Calculated properties

We ran r²SCAN+rVV10 on H$_{2}$S adsorbed on Si(111)-(1×1)-F with monolayer F termination of the top Si atoms (coverage 0.87 per nm², intact) (remark: an idealized termination) and found that its nearest nonbonded approach of adsorbate S to surface F is 2.90 angstrom and its largest S-H bond length change, adsorbed minus free molecule is 0.002 angstrom.